Calculated properties

crystal & theory & length of the first reactant's molybdenum–bromine bond undergoing reaction [Å] & Mayer bond order of the first reactant's reacting molybdenum–bromine bond & atomic charge of Mo in the first reactant from Hirshfeld population analysis [e] & r(H-O) for the reacting bond of reactant 2 [Å] & Mayer bond index for the H-O bond that reacts in the second reactant \\
\hline
gas-phase reaction MoO2Br2 + CH3C(O)OH → MoO2(CH3C(O)O)Br + HBr & ωB97X-D3(BJ) & 2.38 & 1.03 & 0.83 & 0.97 & 0.95 \\